1. Au₂Pd₆Ti [C2/m]: r2SCAN meta-GGA DOS at the Fermi level 0.41 per eV per atom
2. AuCo₈Hf₃ [P3m1]: r2SCAN meta-GGA DOS at the Fermi level 1.01 per eV per atom
3. La3Au4Ga4 [Immm]: r2SCAN meta-GGA DOS at the Fermi level 0.63 per eV per atom
4. Co₈NbSc₃ [R3m]: r2SCAN meta-GGA DOS at the Fermi level 0.93 per eV per atom